DFT results

bixbyite indium oxide (space group Ia-3), As_O defect, q = +1, As displaced from the lattice site after relaxation
functional: HSE06
closest As···O contact distance among O atoms adjacent to As or to its site before relaxation: 1.86 Å
As–O stretching force constant for the nearest O among the neighbors of As and of its initial site: 15.2 eV/Å²
closest As···In contact distance among In atoms adjacent to As or to its site before relaxation: 2.39 Å
As–In stretching force constant for the nearest In among the neighbors of As and of its initial site: 13.7 eV/Å²
As–In distance for the 2nd to 3rd nearest In atoms among the neighbors of As and of its initial site: 2.58 Å
As–In bond-stretching force constant k (2nd–3rd closest In among the neighbours of As and of its original site): 7.6 eV/Å²